DFT results

crystal, symmetry, method, electronic density of states near the Fermi level (within about 0.2 eV) [states/eV per atom]
ScPd8, No. 139, DFT (LDA), 1.097